According to PET-OMat-S+D3(BJ) (machine-learned potential), rhombohedral Rb5CuBiSb (rubidium copper bismuth antimonide) in R3m, no. 160 has a transverse acoustic velocity vT in polycrystalline form of 1.154 km s⁻¹ and a Debye temperature ΘD from the average sound velocity of 112.9 K.
According to GGA-PBEsol, monoclinic Au1 B1 S2 in P21, no. 4 has a transverse acoustic velocity vT in polycrystalline form of 2.364 km s⁻¹ and a Debye temperature ΘD from the average sound velocity of 302.0 K.
According to SevenNet-0 (machine-learned potential), Cd2HfSnO6 in P21/c has a transverse acoustic velocity vT in polycrystalline form of 2.941 km s⁻¹ and a Debye temperature ΘD from the average sound velocity of 419.9 K.
According to PET-OMat-S+D3(BJ) (machine-learned potential), monoclinic Ag1 Ba2 Cu1 Sc2 Se6 in Pm, no. 6 has a transverse acoustic velocity vT in polycrystalline form of 2.048 km s⁻¹ and a Debye temperature ΘD from the average sound velocity of 233.4 K.
According to MACE-MPA-0 (machine-learned potential), tetragonal Pd20ZnCd3 intermetallic in I4/mmm, no. 139 has a transverse acoustic velocity vT in polycrystalline form of 2.015 km s⁻¹ and a Debye temperature ΘD from the average sound velocity of 268.5 K.
At the r2SCAN meta-GGA level, cubic BaRa3Te4 (barium radium telluride) in Pm-3m, no. 221 shows a transverse acoustic velocity vT in polycrystalline form of 1.684 km s⁻¹ and a Debye temperature ΘD from the average sound velocity of 154.4 K.
According to MACE-MPA-0 (machine-learned potential), monoclinic Fe2RuIr8 intermetallic in C2/m, no. 12 (remark: not the ground state) has a transverse acoustic velocity vT in polycrystalline form of 3.240 km s⁻¹ and a Debye temperature ΘD from the average sound velocity of 444.8 K.
According to GGA-PBEsol, rhombohedral F3 Li2 Na1 O3 W1 in R3, no. 146 has a transverse acoustic velocity vT in polycrystalline form of 2.553 km s⁻¹ and a Debye temperature ΘD from the average sound velocity of 376.3 K.
According to rigid-ion Morse (force field), cubic Ge1 Mg4 O8 Si1 in F-43m, no. 216 has a transverse acoustic velocity vT in polycrystalline form of 4.816 km s⁻¹ and a Debye temperature ΘD from the average sound velocity of 740.6 K.
At the DFT-LDA level, tetragonal La4Pt4MgIn intermetallic in P4/m, no. 83 shows a transverse acoustic velocity vT in polycrystalline form of 1.754 km s⁻¹ and a Debye temperature ΘD from the average sound velocity of 205.4 K.
According to PET-OMat-S (machine-learned potential), monoclinic Fe2 Hf1 Se4 Ti5 Zr6 in Cm, no. 8 has a transverse acoustic velocity vT in polycrystalline form of 2.852 km s⁻¹ and a Debye temperature ΘD from the average sound velocity of 361.9 K.
At the PET-OMat-S (machine-learned potential) level, monoclinic CoNiPtSi3 (cobalt nickel platinum silicide) in Pm, no. 6 shows a transverse acoustic velocity vT in polycrystalline form of 2.747 km s⁻¹ and a Debye temperature ΘD from the average sound velocity of 394.8 K.
At the PET-OMat-S (machine-learned potential) level, tetragonal Bi4 Ca4 Cs2 K1 Rb1 in I4mm, no. 107 shows a transverse acoustic velocity vT in polycrystalline form of 1.337 km s⁻¹ and a Debye temperature ΘD from the average sound velocity of 125.0 K.
According to SevenNet-l3i5 (machine-learned potential), orthorhombic Zr4Zn6AlSn5 intermetallic in Fmmm, no. 69 has a transverse acoustic velocity vT in polycrystalline form of 1.615 km s⁻¹ and a Debye temperature ΘD from the average sound velocity of 202.2 K.
At the SevenNet-0 (machine-learned potential) level, monoclinic Ag1 Cu1 Mn2 Se8 Sn2 Zn2 in C2, no. 5 shows a transverse acoustic velocity vT in polycrystalline form of 1.399 km s⁻¹ and a Debye temperature ΘD from the average sound velocity of 158.3 K.
According to MACE-MPA-0 (machine-learned potential), tetragonal Ge1 Ru2 Si1 Zr1 in I4mm, no. 107 has a transverse acoustic velocity vT in polycrystalline form of 2.458 km s⁻¹ and a Debye temperature ΘD from the average sound velocity of 323.7 K.